Calculated properties

## BaSb in P-62m, neutral Sb vacancy (site 2 of 2), 36-atom cell, Ba-rich
r2SCAN results
remark: doubtful
formation energy: -0.72 eV

## monoclinic Cu<sub>9</sub>ScMg<sub>2</sub> in C2/m, monoclinic, neutral copper antisite on the magnesium site, 36-atom supercell, elemental reference states
PBEsol results
formation energy: 0.83 eV

## orthorhombic Ga<sub>3</sub>Pt<sub>4</sub>Sr<sub>2</sub>As in C222, orthorhombic, neutral native platinum interstitial, 30-atom supercell, elemental reference states
PBEsol results
formation energy: 1.16 eV

## trigonal TaZr<sub>2</sub>Ba<sub>3</sub>O<sub>9</sub> in P-3m1, trigonal, neutral barium antisite on the zirconium site, 30-atom supercell, elemental reference states
PBEsol results
formation energy: 2.97 eV

## TiSn3S6Se2 in P-3m1, neutral S interstitial, 36-atom cell, from the pure elements
vdW-DF-C09 results
remark: doubtful: it includes the strain energy of another functional's geometry
formation energy: 1.22 eV

## hexagonal SnNiMg<sub>14</sub> in P-6m2, hexagonal, neutral magnesium vacancy (next to 10 Mg and 2 Sn), 32-atom supercell, elemental reference states
PET-OMat-S (machine-learned potential) results
formation energy: 0.70 eV

## tetragonal PdTl<sub>2</sub>Br<sub>4</sub> in P4/mmm, tetragonal, neutral thallium vacancy, 28-atom supercell, elemental reference states
LDA results
remark: doubtful: it includes the strain energy of another functional's geometry
formation energy: 2.02 eV

## triclinic Y<sub>6</sub>GeP<sub>2</sub>Se<sub>3</sub> in P-1, triclinic, neutral selenium vacancy (site 2 of 2), 36-atom supercell, elemental reference states
PET-OMat-S (machine-learned potential) results
formation energy: 4.27 eV

## trigonal Pt<sub>3</sub>Sn<sub>2</sub>S<sub>3</sub>Se<sub>7</sub> in P3m1, trigonal, neutral platinum vacancy (site 1 of 3), 45-atom supercell, elemental reference states
HSE06 results
remark: doubtful: it includes the strain energy of another functional's geometry
formation energy: 5.02 eV

## monoclinic Al<sub>3</sub>In<sub>3</sub>As<sub>4</sub>Sb<sub>2</sub> in Cm, monoclinic, neutral native antimony interstitial, 36-atom supercell, elemental reference states
PBEsol results
remark: doubtful
formation energy: 2.60 eV

## SnGe6STe6 in Cm, neutral Te vacancy (site 5 of 6), 42-atom cell, from the pure elements
r2SCAN results
formation energy: 1.54 eV

## monoclinic Zn<sub>8</sub>S<sub>3</sub>Se<sub>2</sub>Te<sub>3</sub> in Pm, monoclinic, neutral tellurium vacancy (site 2 of 3), 32-atom supercell, elemental reference states
optB88-vdW results
remark: doubtful: it includes the strain energy of another functional's geometry
formation energy: 2.02 eV

## MgLa14Bi in P4/mmm, neutral La vacancy (site 5 of 5), 32-atom cell, from the pure elements
HSE06 results
remark: doubtful: it includes the strain energy of another functional's geometry
formation energy: 1.08 eV

## orthorhombic AlInPAs in Pmm2, orthorhombic, neutral arsenic antisite on the indium site (next to 2 As and 2 P), 32-atom supercell, elemental reference states
vdW-DF2 results
formation energy: 1.47 eV

## triclinic Ti<sub>2</sub>WTa<sub>3</sub>C<sub>6</sub> in P-1, triclinic, neutral tantalum vacancy (site 1 of 2), 24-atom supercell, elemental reference states
N12 results
remark: doubtful: it includes the strain energy of another functional's geometry
formation energy: 6.16 eV

## trigonal Al<sub>4</sub>Cu<sub>2</sub>AgIr in P3m1, trigonal, neutral iridium antisite on the aluminum site (next to 6 Al, 4 Cu and 3 Ir), 32-atom supercell, elemental reference states
MACE-MPA-0 (machine-learned potential) results
formation energy: 1.10 eV

## KH3Cu2S2O10 in C2/m, neutral O vacancy (site 3 of 4), 36-atom cell, from the pure elements
r2SCAN results
formation energy: 2.90 eV

## Pd3Tl2S2 in R-3m, neutral S-on-Tl antisite (6-fold site), 28-atom cell, from the pure elements
PET-OMAD-S (machine-learned potential) results
formation energy: 1.31 eV

## rhombohedral ScY<sub>3</sub>Ca<sub>4</sub>Te<sub>8</sub> in R-3m, rhombohedral, neutral native scandium interstitial, 32-atom supercell, elemental reference states
r2SCAN results
formation energy: 2.86 eV

## monoclinic TiTa<sub>3</sub>C<sub>3</sub>Si in Cm, monoclinic, neutral interstitial hydrogen atom, 24-atom supercell, elemental reference states
PBEsol results
formation energy: 0.00 eV

## orthorhombic LaBaNO in Pca2<sub>1</sub>, orthorhombic, neutral lanthanum vacancy, 32-atom supercell, elemental reference states
r2SCAN+D4 results
remark: doubtful: it includes the strain energy of another functional's geometry
formation energy: 8.48 eV

## Tl2InBiBr6 in R3, neutral Br interstitial, 30-atom cell, from the pure elements
WC results
remark: doubtful: it includes the strain energy of another functional's geometry
formation energy: -0.58 eV

## tetragonal Al<sub>2</sub>AgTi in I-4m2, tetragonal, neutral titanium vacancy, 36-atom supercell, elemental reference states
r2SCAN results
formation energy: 1.49 eV

## orthorhombic IrRu<sub>7</sub>Si<sub>8</sub> in Fmmm, orthorhombic, neutral iridium antisite on the silicon site (next to 1 Ir, 7 Ru and 6 Si), 32-atom supercell, elemental reference states
r2SCAN results
formation energy: 2.72 eV